First-principles data

| Formula | Space group | Functional | Remark | Result |
|---|---|---|---|---|
| C6H4HgN4S2 | C2/c, #15 | r2SCAN+rVV10 | - | C46 -0.5 GPa |
| Ca3La2Ru2 | C2/m, #12 | r²SCAN | - | C44 19.0 GPa; C55 17.3 GPa; C66 12.0 GPa; C15 -1.2 GPa; C25 -4.1 GPa; C35 -0.2 GPa |
| Ti2V2Ru | I4/mmm, #139 | r²SCAN | - | C11 290 GPa; C12 96.2 GPa; C13 83.9 GPa; C33 233 GPa; C44 72.1 GPa; C66 80.4 GPa |
| NbP4O12 | C2/c | r²SCAN | - | C44 49.2 GPa; C55 42.7 GPa; C66 25.4 GPa; C15 44.7 GPa; C25 -2.2 GPa; C35 5.2 GPa |
| Pr2MoB2O9 | P-1, #2 | r²SCAN | - | C24 -19.5 GPa; C25 4.7 GPa; C26 -18.8 GPa; C34 0.5 GPa; C35 -0.9 GPa; C36 -8.5 GPa |
| Mn(BH4)2 | I41/acd | r²SCAN | - | C11 46.4 GPa; C12 11.0 GPa; C13 27.7 GPa; C33 53.8 GPa; C44 16.9 GPa; C66 7.9 GPa |
| Mg2PtGa | P6_3/mmc, #194 | r²SCAN | - | C11 196 GPa; C12 92.6 GPa; C13 48.5 GPa; C33 134 GPa; C44 52.5 GPa |
| OsO3F2 | P2_1/c, #14 | r2SCAN+rVV10 | - | C11 40.2 GPa; C12 7.9 GPa; C13 19.2 GPa; C22 48.6 GPa; C23 16.4 GPa; C33 39.8 GPa |
| LaY3S4 | Pm-3m, #221 | r²SCAN | - | C11 228 GPa; C12 27.9 GPa; C44 24.4 GPa |
| Cd2Sn2SbP3 | C2, #5 | r2SCAN+rVV10 | - | C11 97.6 GPa; C12 48.2 GPa; C13 35.9 GPa; C22 82.2 GPa; C23 47.8 GPa; C33 97.3 GPa |
| ZrOF2 | Pca2_1, #29 | r2SCAN+rVV10 | elastically unstable | C44 -4.2 GPa; C55 82.7 GPa; C66 -8.6 GPa |
| BaMg(SO4)2 | R-3, #148 | r²SCAN | - | C11 124 GPa; C12 30.4 GPa; C13 39.6 GPa; C33 69.3 GPa; C44 43.1 GPa; C14 13.0 GPa |
| SrSiS3 | C2/m, #12 | r²SCAN | - | C46 -0.2 GPa |
| TiNbSe4 | P2/m, #10 | r2SCAN+rVV10 | - | C11 128 GPa; C12 27.6 GPa; C13 10.8 GPa; C22 129 GPa; C23 11.1 GPa; C33 43.8 GPa |
| BiCoF6 | P-1, #2 | r2SCAN+U | - | C11 33.3 GPa; C12 -3.5 GPa; C13 16.9 GPa; C22 38.0 GPa; C23 19.9 GPa; C33 63.3 GPa |
| TlGeI3 | Pnma, #62 | r2SCAN+rVV10 | - | C11 23.5 GPa; C12 17.6 GPa; C13 18.6 GPa; C22 37.6 GPa; C23 14.2 GPa; C33 39.0 GPa |
| Fe2N | P-1 | r²SCAN | - | C11 269 GPa; C12 117 GPa; C13 125 GPa; C22 260 GPa; C23 118 GPa; C33 281 GPa |
| YPdAl | Pnma, #62 | r²SCAN | - | C44 60.9 GPa; C55 18.4 GPa; C66 28.5 GPa |
| MnInAlS4 | I-4, #82 | r²SCAN | - | C11 54.2 GPa; C12 32.6 GPa; C13 30.1 GPa; C33 58.2 GPa; C44 28.4 GPa; C66 31.2 GPa |
| Ba3Pd4Al2 | C2/m | r²SCAN | - | C44 19.9 GPa; C55 12.3 GPa; C66 15.1 GPa; C15 -5.3 GPa; C25 -2.3 GPa; C35 -5.4 GPa |
| ZrNb2Al5 | I4/mmm, #139 | r²SCAN | - | C11 190 GPa; C12 129 GPa; C13 78.7 GPa; C33 212 GPa; C44 104 GPa; C66 115 GPa |
| MgFe2Al10 | Cmcm | r²SCAN | - | C44 68.5 GPa; C55 51.5 GPa; C66 60.4 GPa |
| CaTi4Ir5 | P4/mmm | r²SCAN | - | C11 302 GPa; C12 101 GPa; C13 145 GPa; C33 294 GPa; C44 73.1 GPa; C66 78.4 GPa |
| Ga2AlAsTe3 | Cm, #8 | r2SCAN+rVV10 | - | C44 31.1 GPa; C55 26.2 GPa; C66 18.0 GPa; C15 -3.2 GPa; C25 5.5 GPa; C35 -10.7 GPa |
| In2HfF6 | P-3m1, #164 | r2SCAN+rVV10 | elastically unstable | C11 23.7 GPa; C12 26.5 GPa; C13 6.5 GPa; C33 17.9 GPa; C44 22.2 GPa; C14 -3.4 GPa |
| Y2C2S | C2/c, #15 | r²SCAN | - | C11 160 GPa; C12 72.9 GPa; C13 55.7 GPa; C22 163 GPa; C23 43.4 GPa; C33 201 GPa |
| KScH2As2O8 | C2/c, #15 | r²SCAN | - | C46 2.4 GPa |
| Y3FeAg | P21/m | r²SCAN | - | C11 89.1 GPa; C12 37.5 GPa; C13 43.4 GPa; C22 81.9 GPa; C23 45.9 GPa; C33 84.8 GPa |
| Ba(AsF6)2 | P1 | r2SCAN+rVV10 | - | C44 5.2 GPa; C55 5.9 GPa; C66 9.1 GPa; C14 0.0 GPa; C15 -0.4 GPa; C16 0.2 GPa |
| InTiVF6 | C2/c, #15 | r2SCAN+U | - | C46 0.6 GPa |
| ZrNbAlC | P6_3mc, #186 | r²SCAN | - | C11 306 GPa; C12 79.8 GPa; C13 97.8 GPa; C33 265 GPa; C44 123 GPa |
| Al2Sn2Se5 | C2/m, #12 | r2SCAN+rVV10 | - | C46 -3.8 GPa |